DFT results

crystal  space group  functional  volume per atom [Å^3/atom]
AgCs2Sb  Cmcm, no. 63  r2SCAN+rVV10  40.8